Calculated properties

tetragonal La4YSn3 (I4/mcm) was studied in DFT (r2SCAN), where its states at Fermi level with spin-orbit coupling equals 0.83 per eV per atom.